DFT results

Task: estimate the r2SCAN result for RaPtO3 in P6_3mc, #186.
Answer: NN Pt–O separation 2.03 Å and NN Ra–O separation 2.86 Å

Task: estimate the r2SCAN result for Pt4GaSn in P4/mmm, #123.
Answer: NN Pt–Ga separation 2.54 Å and NN Pt–Sn separation 2.71 Å

Task: estimate the r2SCAN result for Ni3RuPt in P-1, #2.
Answer: distance between nearest ruthenium atoms 2.50 Å, distance between nearest nickel atoms 2.51 Å and NN Ni–Pt separation 2.54 Å

Q: What does r2SCAN give for LaZr2Ir2 in I4/mmm, #139?
A: The distance between nearest iridium atoms is 2.62 Å, the NN Zr–Ir separation is 2.69 Å and the NN La–Ir separation is 3.48 Å.

Task: estimate the r2SCAN result for Sr3VN3 in P6_3/m, #176.
Answer: NN V–N separation 1.80 Å and NN Sr–N separation 2.60 Å

Q: What does r2SCAN give for Co3Rh5 in Cmmm, #65?
A: The NN Co–Rh separation is 2.58 Å and the distance between nearest rhodium atoms is 2.64 Å.

Q: What does r2SCAN+rVV10 give for PdN4H12I8 in P2_1/m, #11?
A: The NN N–H separation is 1.02 Å, the NN Pd–N separation is 2.05 Å, the NN H–I separation is 2.66 Å and the distance between nearest iodine atoms is 2.81 Å.

Task: estimate the r2SCAN result for Y2CuN in Cmcm, #63.
Answer: NN Y–N separation 2.39 Å and distance between nearest copper atoms 2.70 Å

Q: What does r2SCAN+rVV10 give for C7H5ClN4 in P-1?
A: The NN C–H separation is 1.08 Å, the NN C–N separation is 1.32 Å, the distance between nearest nitrogen atoms is 1.33 Å and the NN C–Cl separation is 1.73 Å.

Q: What does r2SCAN+rVV10 give for PtAu2F6 in P2_1/c, #14?
A: The NN Pt–F separation is 1.93 Å and the NN Au–F separation is 2.12 Å.

Q: What does r2SCAN give for PdGe12Si16P3 in P1, #1?
A: The NN Ge–Si separation is 2.36 Å.

Task: estimate the r2SCAN+U result for K2NaPu3O12 in R-3m, #166.
Answer: NN Pu–O separation 1.79 Å, NN K–O separation 2.71 Å and NN Na–O separation 2.86 Å

Q: What does r2SCAN give for LaPd2Au in Pmma?
A: The distance between nearest palladium atoms is 2.70 Å, the NN Pd–Au separation is 2.76 Å and the NN La–Pd separation is 2.92 Å.

Task: estimate the r2SCAN result for V6IrAl in Pm-3, #200.
Answer: distance between nearest vanadium atoms 2.36 Å, NN V–Ir separation 2.66 Å and NN V–Al separation 2.67 Å

Task: estimate the r2SCAN result for Ca2PdZn16 in R3m.
Answer: distance between nearest zinc atoms 2.54 Å, NN Pd–Zn separation 2.60 Å, NN Ca–Zn separation 3.09 Å and NN Ca–Pd separation 3.10 Å

Task: estimate the r2SCAN result for Ag4ZnAl in Cmmm, #65.
Answer: NN Ag–Al separation 2.71 Å and NN Ag–Zn separation 2.71 Å

Task: estimate the r2SCAN+rVV10 result for C14H15O22S4Sc3 in P-1, #2.
Answer: NN H–O separation 0.97 Å, NN H–C separation 1.08 Å, NN C–O separation 1.26 Å, distance between nearest carbon atoms 1.39 Å, NN O–S separation 1.44 Å and NN Sc–O separation 2.01 Å

Q: What does r2SCAN give for Ag4Zn2Sn in I4/mmm?
A: The distance between nearest zinc atoms is 2.60 Å, the distance between nearest silver atoms is 2.78 Å and the NN Ag–Sn separation is 2.97 Å.

Q: What does r2SCAN give for FeIr2Ge4 in C2/m, #12?
A: The NN Ir–Ge separation is 2.40 Å and the NN Fe–Ge separation is 2.45 Å.

Task: estimate the r2SCAN+rVV10 result for C10H10N2S6Zn in C2/c, #15.
Answer: NN H–C separation 1.08 Å, NN N–C separation 1.34 Å, NN N–Zn separation 2.05 Å and distance between nearest sulfur atoms 2.05 Å

Q: What does r2SCAN give for Ni9S10 in P-1, #2?
A: The NN Ni–S separation is 2.31 Å.

Task: estimate the r2SCAN result for Sc5Co2Cu in I4/mcm, #140.
Answer: NN Sc–Co separation 2.62 Å and NN Sc–Cu separation 2.91 Å

Q: What does r2SCAN give for La2Co5Zn5 in Pmmm?
A: The distance between nearest cobalt atoms is 2.52 Å, the NN Co–Zn separation is 2.52 Å, the distance between nearest zinc atoms is 2.64 Å and the NN La–Zn separation is 2.95 Å.

Q: What does r2SCAN+rVV10 give for RbPdNpSe3 in P21/m?
A: The NN Pd–Se separation is 2.47 Å, the NN Np–Se separation is 2.80 Å and the NN Rb–Se separation is 3.47 Å.

Task: estimate the r2SCAN+rVV10 result for K4FeP2S8 in P-1, #2.
Answer: NN P–S separation 2.01 Å, NN Fe–S separation 2.24 Å and NN K–S separation 3.10 Å

Task: estimate the r2SCAN result for YAg5Al2 in Immm.
Answer: NN Ag–Al separation 2.57 Å and NN Y–Al separation 3.19 Å

Task: estimate the r2SCAN+U result for BaCo2SbF8 in P-1, #2.
Answer: NN Co–F separation 2.00 Å, NN Sb–F separation 2.21 Å and NN Ba–F separation 2.57 Å

Q: What does r2SCAN give for TaPd12Ga3 in P4/mmm?
A: The NN Pd–Ga separation is 2.67 Å, the distance between nearest palladium atoms is 2.74 Å and the NN Ta–Pd separation is 2.74 Å.

Task: estimate the r2SCAN result for Ca2PtIn in Amm2, #38.
Answer: NN Pt–In separation 2.70 Å, NN Ca–Pt separation 3.12 Å and NN Ca–In separation 3.16 Å

Q: What does r2SCAN give for Cs4IrO4 in C2/m, #12?
A: The NN Ir–O separation is 1.92 Å and the NN Cs–O separation is 2.93 Å.

Task: estimate the r2SCAN result for Mg3Sc2TaN6 in C2/m.
Answer: NN Ta–N separation 2.10 Å, NN Sc–N separation 2.20 Å and NN Mg–N separation 2.21 Å

Q: What does r2SCAN give for Y6CP2Te3 in C2/m, #12?
A: The NN Y–C separation is 2.58 Å, the NN Y–P separation is 2.80 Å and the NN Y–Te separation is 3.08 Å.